First-principles data

When Sc2In2GaN5 in R-3m is calculated with TASK (remark: doubtful), the hole effective mass mh* harmonically averaged over directions is 0.672 m₀.
When La2Y2O4TeSe in Amm2 is calculated with r²SCAN, the hole effective mass mh* harmonically averaged over directions is 0.587 m₀, the ω_max(Γ) of the simulation cell is 576.1 cm⁻¹ and the alloy formation enthalpy from the I4mm parent compounds LaYO2Te and LaYO2Se is 6.692 meV/atom.
We ran mTASK on monoclinic SbB3O6 in C2 (remark: doubtful) and found that its hole effective mass mh* harmonically averaged over directions is 2.583 m₀.
When trigonal ScInNa2S4 in P-3m1 is calculated with GGA-PBEsol, the hole effective mass mh* harmonically averaged over directions is 0.559 m₀, the Voigt–Reuss–Hill shear modulus is 28.15 GPa, the VRH-averaged elastic modulus E is 71.82 GPa, the elastic modulus C11 is 111.5 GPa and the elastic modulus C12 is 34.87 GPa.
We ran MS-B86bl on hexagonal TlY2CsSe4 in P-6m2 and found that its hole effective mass mh* harmonically averaged over directions is 0.792 m₀.
We ran GGA-PBEsol on Li2HgGeS2Se2 in C2 and found that its hole effective mass mh* harmonically averaged over directions is 0.429 m₀, its Voigt–Reuss–Hill shear modulus is 15.47 GPa, its VRH-averaged elastic modulus E is 41.07 GPa, its ν (Hill average) is 0.327 and its vL (polycrystal) is 3.572 km s⁻¹.
We ran GGA-PBEsol on monoclinic Al4GaBAs6 in Cm and found that its hole effective mass mh* harmonically averaged over directions is 0.205 m₀, its Voigt–Reuss–Hill shear modulus is 43.25 GPa, its VRH-averaged elastic modulus E is 109.3 GPa, its ν (Hill average) is 0.263 and its Vickers hardness predicted by an empirical model is 6.531 GPa.
We ran mTASK on trigonal Mn3HgSe3Te in P3m1 (remark: not the ground state) and found that its hole effective mass mh* harmonically averaged over directions is 0.300 m₀ and its largest single-site spin moment (m_max) is 4.643 μ_B.